Simulation summary

Q: What does r²SCAN give for Mg3Au4Zn4 in Immm?
A: The bandwidth of hyperbolic dispersion is 0.00 eV and the absorptive part ε_2 of the interband dielectric function averaged from 800 to 2500 nm is 60.